Within r2SCAN+rVV10, the reaction H2(g) + Cl* → H* + HCl(g) (exchange with a surface group; the two bonds swap partners) at a surface Si atom on Si(001)-(2×1):Cl at an in-plane strain of +3.0% (2.51 nm² cell) (remark: not checked against measurements) is found to have an energy barrier measured from the adsorbed state of 1.87 eV, a relative energy of the transition state (zero = separated reactants) of 1.84 eV and a backward barrier from the adsorbed products of 1.19 eV. The reaction O-AlMe2* + H2O → O-AlMe(OH)* + CH4 (co-reactant's ligand exchange; following O-H* + AlMe3 → O-AlMe2* + CH4; the grafted Al is bonded to one O and one OH of the surface) on silanol-terminated SiO₂(101) in the α-cristobalite structure, αOH = 4.9 OH/nm² (single silanols only) (1.63 nm² cell) was studied in rev-vdW-DF2//r2SCAN+rVV10 (remark: r2SCAN+rVV10 missed its lab check on barriers), where its energy barrier measured from the adsorbed state equals 0.71 eV, its relative energy of the transition state (zero = separated reactants) equals -0.18 eV and its backward barrier from the adsorbed products equals 1.00 eV.